Calculated properties

Compound & System & Theory & Remark & Result \\
\hline
sublimation 1/2 Ti2(C7H12N3)4(NtBu)2(s) → TiC18H33N7(g) (C7H12N3 has SMILES C1CN=C2[N-]CCCN2C1) & molecular solid, SG Pbca, 4 f.u./cell & r2SCAN+rVV10//rev-vdW-DF2 & the same calculation in rev-vdW-DF2 missed its lab check on differences between like compounds & E$_{sub}$ (no ZPE or thermal corrections) 213.4 kJ/mol; heat of sublimation at 298 K (approximated as static energy − 2RT) 208.4 kJ/mol \\
solid Hg(C9H18NS2)2 (C9H18NS2 has SMILES CC(C)CN(CC(C)C)C(=S)[S-]) & molecular crystal, space group C2/c, 4 formula units per primitive cell & r2SCAN+rVV10//rev-vdW-DF2 & the same calculation in rev-vdW-DF2 missed its lab check on differences between like compounds & E$_{sub}$ (no ZPE or thermal corrections) 183.1 kJ/mol; heat of sublimation at 298 K (approximated as static energy − 2RT) 178.1 kJ/mol \\
reaction Ni$_2$(C$_8$H$_{20}$O$_4$Sb)$_4$(cr) = Ni$_2$(C$_8$H$_{20}$O$_4$Sb)$_4$(g) & molecular solid, P-1, 1 f.u. per primitive cell & r2SCAN+rVV10//rev-vdW-DF2 & the same calculation in rev-vdW-DF2 missed its lab check on differences between like compounds & E$_{sub}$ (no ZPE or thermal corrections) 274.8 kJ/mol; heat of sublimation at 298 K (approximated as static energy − 2RT) 269.9 kJ/mol \\
solid AlCe(OtBu)7 & molecular crystal, space group R3, 1 formula unit per primitive cell & r2SCAN-D4//rev-vdW-DF2 & the same calculation in rev-vdW-DF2 missed its lab check on differences between like compounds & E$_{sub}$ (no ZPE or thermal corrections) 128.9 kJ/mol; ΔH$_{subl}$ at T = 298 K 126.6 kJ/mol; change in D4 dispersion energy on sublimation (static, gas minus crystal) 99.4 kJ/mol \\
solid Dy(C9H19O4Si2)3(py) (C9H19O4Si2 has SMILES C[Si](C)(C)OC(=O)C=C([O-])O[Si](C)(C)C) & molecular crystal, SG C2/c, 4 f.u./primitive cell & r2SCAN+rVV10//rev-vdW-DF2 & the same calculation in rev-vdW-DF2 missed its lab check on differences between like compounds; the crystal wasn't fully relaxed & E$_{sub}$ (no ZPE or thermal corrections) 208.6 kJ/mol; heat of sublimation at 298 K (approximated as static energy − 2RT) 203.6 kJ/mol \\
solid Sm(C2H12B2N)3(thf) (C2H12B2N has SMILES [BH3-][N+]([BH3-])(C)C) & molecular crystal, space group Pca21, 8 formula units per primitive cell & PBE0-D4//rev-vdW-DF2 & the same calculation in rev-vdW-DF2 missed its lab check on differences between like compounds & E$_{sub}$ (no ZPE or thermal corrections) 116.1 kJ/mol; heat of sublimation at 298 K (approximated as static energy − 2RT) 111.1 kJ/mol; change in D4 dispersion energy on sublimation (static, gas minus crystal) 122.7 kJ/mol \\
solid Mn(C11H21Si2)2 (C11H21Si2 has SMILES C[Si](C)(C)c1cc[c-]([Si](C)(C)C)c1) & molecular crystal, SG P21/c, 4 f.u./primitive cell & r2SCAN-D4//rev-vdW-DF2 & the same calculation in rev-vdW-DF2 missed its lab check on differences between like compounds & E$_{sub}$ (no ZPE or thermal corrections) 127.8 kJ/mol; heat of sublimation at 298 K (approximated as static energy − 2RT) 122.8 kJ/mol; change in D4 dispersion energy on sublimation (static, gas minus crystal) 97.6 kJ/mol \\
solid Hf(C5H15N2Si)3Cl (C5H15N2Si has SMILES CN(C)[N-][Si](C)(C)C) & molecular crystal, sp. gr. P21/c, Z(primitive) = 4, assumed isotypic with the Zr analogue & r2SCAN-D4//rev-vdW-DF2 & the same calculation in rev-vdW-DF2 missed its lab check on differences between like compounds & E$_{sub}$ (no ZPE or thermal corrections) 120.8 kJ/mol; heat of sublimation at 298 K (approximated as static energy − 2RT) 115.8 kJ/mol; change in D4 dispersion energy on sublimation (static, gas minus crystal) 80.3 kJ/mol \\
sublimation 1/2 Ga2(CH2SiMe3)4(dmae)2(s) → GaC12H32NOSi2(g) (CH2SiMe3 has SMILES C[Si](C)(C)[CH2-]) & molecular crystal, sp. gr. C2/c, Z(primitive) = 2, assumed isotypic with the In analogue & r2SCAN-D4//rev-vdW-DF2 & the same calculation in rev-vdW-DF2 missed its lab check on differences between like compounds & E$_{sub}$ (no ZPE or thermal corrections) 118.9 kJ/mol; heat of sublimation at 298 K (approximated as static energy − 2RT) 114.0 kJ/mol \\
solid Gd(bipy)(hfac)3 & hypothetical molecular crystal isostructural with the Tb analogue, space group P-1, 4 f.u. per primitive cell, ordered approximation to a disordered crystal & PBE0-D4//rev-vdW-DF2 & the same calculation in rev-vdW-DF2 missed its lab check on differences between like compounds & E$_{sub}$ (no ZPE or thermal corrections) 145.7 kJ/mol; heat of sublimation at 298 K (approximated as static energy − 2RT) 140.7 kJ/mol; change in D4 dispersion energy on sublimation (static, gas minus crystal) 172.9 kJ/mol \\
solid Ga(C9H15O2)3 (C9H15O2 has SMILES CCCCC(C(C)=O)=C(C)[O-]) & molecular crystal, sp. gr. P-1, Z(primitive) = 2, assumed isotypic with the Co analogue & r2SCAN+rVV10//rev-vdW-DF2 & the same calculation in rev-vdW-DF2 missed its lab check on differences between like compounds & E$_{sub}$ (no ZPE or thermal corrections) 205.2 kJ/mol; heat of sublimation at 298 K (approximated as static energy − 2RT) 200.3 kJ/mol \\
solid Fe(C10H16NO)(C5H5) (C10H16NO has SMILES CC([c-]1ccc(CO)c1)N(C)C) & P212121 molecular crystal, primitive cell of 4 formula units & r2SCAN+rVV10//rev-vdW-DF2 & the same calculation in rev-vdW-DF2 missed its lab check on differences between like compounds & E$_{sub}$ (no ZPE or thermal corrections) 149.2 kJ/mol; heat of sublimation at 298 K (approximated as static energy − 2RT) 144.2 kJ/mol \\
solid Ti(C5H4tBu)(C5H7N2)Cl2 (C5H7N2 has SMILES Cc1cc(C)[n-]n1) & molecular crystal, space group P-1, 2 formula units per primitive cell & rev-vdW-DF2 & this method missed its lab check on differences between like compounds; this functional's sublimation energies depend on the pseudopotentials & E$_{sub}$ (no ZPE or thermal corrections) 130.4 kJ/mol; ΔH$_{subl}$ at T = 298 K 125.1 kJ/mol; E$_{coh}$ (relative to isolated molecules at the in-crystal geometry) 139.4 kJ/mol; ΔE$_{relax}$ (isolated molecule, crystal geometry → optimized geometry) -9.0 kJ/mol \\
the sublimation Al2(C6H15OSi)4H2(s) → Al2(C6H15OSi)4H2(g) (C6H15OSi has SMILES CC(C)(C)[Si](C)(C)[O-]) & molecular crystal, space group Pbcn, 4 formula units per primitive cell & r2SCAN-D4//rev-vdW-DF2 & the same calculation in rev-vdW-DF2 missed its lab check on differences between like compounds & E$_{sub}$ (no ZPE or thermal corrections) 137.2 kJ/mol; heat of sublimation at 298 K (approximated as static energy − 2RT) 132.2 kJ/mol; change in D4 dispersion energy on sublimation (static, gas minus crystal) 102.8 kJ/mol \\
solid Sn(S2CNEt2)4 & molecular crystal, SG C2/c, 2 f.u./primitive cell & r2SCAN-D4//rev-vdW-DF2 & the same calculation in rev-vdW-DF2 missed its lab check on differences between like compounds & E$_{sub}$ (no ZPE or thermal corrections) 227.8 kJ/mol; ΔH$_{subl}$ at T = 298 K 223.7 kJ/mol; change in D4 dispersion energy on sublimation (static, gas minus crystal) 136.0 kJ/mol \\
solid Y(hmds)(C5Me5)2 & molecular crystal, sp. gr. P-3, Z(primitive) = 6, assumed isotypic with the La analogue & r2SCAN-D4//rev-vdW-DF2 & the same calculation in rev-vdW-DF2 missed its lab check on differences between like compounds & E$_{sub}$ (no ZPE or thermal corrections) 127.0 kJ/mol; heat of sublimation at 298 K (approximated as static energy − 2RT) 122.0 kJ/mol; change in D4 dispersion energy on sublimation (static, gas minus crystal) 94.6 kJ/mol \\
sublimation Ga3(CH2SiMe3)6(N3)3(s) → Ga3(CH2SiMe3)6(N3)3(g) (CH2SiMe3 has SMILES C[Si](C)(C)[CH2-]) & molecular crystal, SG P-1, 2 f.u./primitive cell & r2SCAN+rVV10//rev-vdW-DF2 & the same calculation in rev-vdW-DF2 missed its lab check on differences between like compounds & E$_{sub}$ (no ZPE or thermal corrections) 176.7 kJ/mol; heat of sublimation at 298 K (approximated as static energy − 2RT) 171.8 kJ/mol \\
sublimation Ag3(C5BrF6N2)3(s) → Ag3(C5BrF6N2)3(g) (C5BrF6N2 has SMILES FC(F)(F)c1n[n-]c(C(F)(F)F)c1Br) & molecular solid, SG Pbca, 8 f.u./cell & r2SCAN-D4//rev-vdW-DF2 & the same calculation in rev-vdW-DF2 missed its lab check on differences between like compounds & E$_{sub}$ (no ZPE or thermal corrections) 211.4 kJ/mol; heat of sublimation at 298 K (approximated as static energy − 2RT) 206.4 kJ/mol; change in D4 dispersion energy on sublimation (static, gas minus crystal) 126.0 kJ/mol \\
sublimation Mg2(hmds)2(C4H9)2(s) → Mg2(hmds)2(C4H9)2(g) (C4H9 has SMILES [CH2-]CCC) & molecular crystal, SG C2/c, 2 f.u./primitive cell & r2SCAN-D4//rev-vdW-DF2 & the same calculation in rev-vdW-DF2 missed its lab check on differences between like compounds & E$_{sub}$ (no ZPE or thermal corrections) 131.9 kJ/mol; heat of sublimation at 298 K (approximated as static energy − 2RT) 126.9 kJ/mol; change in D4 dispersion energy on sublimation (static, gas minus crystal) 97.0 kJ/mol \\
solid Li4Na4(OtBu)8 & P21 molecular crystal, primitive cell of 4 formula units & r2SCAN+rVV10//rev-vdW-DF2 & the same calculation in rev-vdW-DF2 missed its lab check on differences between like compounds & E$_{sub}$ (no ZPE or thermal corrections) 159.3 kJ/mol; heat of sublimation at 298 K (approximated as static energy − 2RT) 154.3 kJ/mol \\
the sublimation BiBr3(s) → BiBr3(g) & layered structure, space group C2/m, 2 formula units per primitive cell & r2SCAN-D4//rev-vdW-DF2 & the same calculation in rev-vdW-DF2 missed its lab check on differences between like compounds & E$_{sub}$ (no ZPE or thermal corrections) 125.9 kJ/mol; ΔH$_{subl}$ at T = 298 K 121.1 kJ/mol; change in D4 dispersion energy on sublimation (static, gas minus crystal) 34.5 kJ/mol \\
solid Bi(C3H5O)3 (C3H5O has SMILES C=CC[O-]) & molecules joined by long bonds, space group P-1, 8 formula units per primitive cell, an ordered model of a disordered crystal & r2SCAN-D4//rev-vdW-DF2 & the same calculation in rev-vdW-DF2 missed its lab check on differences between like compounds & E$_{sub}$ (no ZPE or thermal corrections) 164.5 kJ/mol; heat of sublimation at 298 K (approximated as static energy − 2RT) 159.5 kJ/mol; change in D4 dispersion energy on sublimation (static, gas minus crystal) 59.5 kJ/mol \\
solid C18H54AsN3Si6 (SMILES C[Si](C)(C)N([As](N([Si](C)(C)C)[Si](C)(C)C)N([Si](C)(C)C)[Si](C)(C)C)[Si](C)(C)C) & molecular crystal, space group P21/c, 4 formula units per primitive cell, an ordered model of a disordered crystal & rev-vdW-DF2 & this method missed its lab check on differences between like compounds; this functional's sublimation energies depend on the pseudopotentials & E$_{sub}$ (no ZPE or thermal corrections) 137.0 kJ/mol; heat of sublimation at 298 K (approximated as static energy − 2RT) 132.1 kJ/mol; E$_{coh}$ (relative to isolated molecules at the in-crystal geometry) 142.2 kJ/mol; ΔE$_{relax}$ (isolated molecule, crystal geometry → optimized geometry) -5.2 kJ/mol \\
sublimation Zn2(C9H20N3)2(hmds)2(s) → Zn2(C9H20N3)2(hmds)2(g) (C9H20N3 has SMILES CCN(CC)C(=[N-])N(CC)CC) & molecular crystal, SG P-1, 2 f.u./primitive cell & r2SCAN+rVV10//rev-vdW-DF2 & the same calculation in rev-vdW-DF2 missed its lab check on differences between like compounds & E$_{sub}$ (no ZPE or thermal corrections) 180.4 kJ/mol; heat of sublimation at 298 K (approximated as static energy − 2RT) 175.4 kJ/mol \\